formula & symmetry & system & theory & remark & result \\
\hline
gaseous SiH3N(C(CH3)(NCH(CH3)2))(CH(CH3)2) & - & partial pressure 10 Pa in 100 Pa of N$_{2}$ & unimolecular rate theory on ωB97M(2)//PBE0-D3(BJ) & the same calculation in ωB97M-V missed its lab check on main-group rates; faster routes may be missing & log10(k$_{max}$ / s⁻¹) for total one-step unimolecular decomposition at 100 °C, with k$_{max}$ an upper bound -18.6; log10(k$_{max}$ / s⁻¹) for total one-step unimolecular decomposition at 200 °C, with k$_{max}$ an upper bound -10.7; log10(k$_{max}$ / s⁻¹) for total one-step unimolecular decomposition at 300 °C, with k$_{max}$ an upper bound -5.5; log10(k$_{max}$ / s⁻¹) for total one-step unimolecular decomposition at 400 °C, with k$_{max}$ an upper bound -1.9; lower-limit temperature for total one-step unimolecular decomposition at 0.01 s⁻¹ 395 °C \\
the aqueous equilibrium [In(H2O)6]³⁺ + C2H3N ⇌ [In(C2H3N)(H2O)5]³⁺ + H2O & - & ligand, in any protonation state: acetonitrile & r2SCAN-D4/SMD//B3LYP-D4 with no outer waters & the same calculation in ωB97M-V/SMD missed its lab check; the method's mean absolute error on like measurements is 8.8 log units & log10 of the complex formation constant at 25 °C -1.3 \\
4H-silicon carbide & - & vanadium incorporated on the silicon sublattice complexed with hydrogen at an interstitial site, 4H polytype, charge +2, C3v symmetry, local vibrational mode: the only one found about its light atoms, mainly a stretch of C-H & PBEsol at r2SCAN's lattice & further local modes may be missing & harmonic frequency 3035 cm^-1 \\
SiO2 on Si(001) & - & Si dangling bond (backed by three Si, a model of the Pb1 centre) near the interface, 0.6 Å into the Si from interface 2, total charge 0, reaction: Si-H + NH3 → Si-NH2 + H2 & r2SCAN meta-GGA & one path at one site in one model; an end point may not be fully relaxed; more than one step, with one saddle converged; the path dips below its start; not checked against measurements & forward barrier height 0.82 eV \\
amorphous InGaZnO$_{4}$ with a low mass density of 4.75 g cm⁻³ & - & In atom (neighbours O at 2.06, 2.08, 2.10 and 2.23 Å; nearest metal Zn at 3.00 Å; 2.46 Å from the defect) at an O vacancy holding two H (charge +1; as H2; the missing O was bonded to 2 In, 1 Ga and 1 Zn; nearest metals Zn at 2.2 Å, Ga at 2.3 Å, In at 2.6 Å, In at 2.6 Å and Ga at 3.2 Å) & LAK on r2SCAN geometries & a learned potential made the glass; this form is never the stable one in HSE06 & spin-up minus spin-down s-electron count in the atomic PAW sphere 0.003 electrons; atomic p spin population (PAW sphere) 0.003 electrons; d contribution to the atomic spin moment inside the PAW sphere 0.003 electrons \\
gallium(III) nitride & P6$_{3}$mc, no. 186 & wurtzite, uniaxial compression along [2$\bar{1}$$\bar{1}$0], all other stress components relaxed & r2SCAN meta-GGA & not checked against measurements; in r2SCAN an instability sets in before the peak; the crystal gives way abruptly & ideal compressive strength (first maximum of the true stress) 161.5 GPa; compressive engineering strain at peak stress 27.4 % \\
NbRuB & Pmma, no. 51 & r²SCAN geometry, b < c < a setting & LAK + Boltzmann transport with a constant mean free path & the same calculation in r2SCAN missed its lab check; a component's sign depends on the scattering that is assumed; so anisotropic that a polycrystal's value can lie far from the mean & 295 K ordinary Hall coeff. (low field, B along a, − for electrons, + for holes) -0.457 ×10⁻¹⁰ m³/C; low-field ordinary Hall constant at 295 K for a field applied along the b direction (positive if hole-like) -10.9 ×10⁻¹⁰ m³/C; weak-field ordinary Hall constant at 295 K for a c-axis field (positive if hole-like) -3.68 ×10⁻¹⁰ m³/C; directional mean of the ordinary Hall coefficient for ω$_{cτ}$ ≪ 1 at 295 K (R$_{H}$ < 0 for electrons) -5.00 ×10⁻¹⁰ m³/C \\
gas-phase dissociation B(tBu)Cl2 → B(tBu)Cl + Cl & - & - & PBE0-D3(BJ)//ωB97X-D3(BJ) & not checked against measurements & BDE at 0 K 5.14 eV \\